DFT results

* PbCd3S4 (Cm): hybrid DFT (HSE06) min. Cd–1NN distance 2.505 Å, longest center-to-vertex distance in the Cd coordination polyhedron 2.691 Å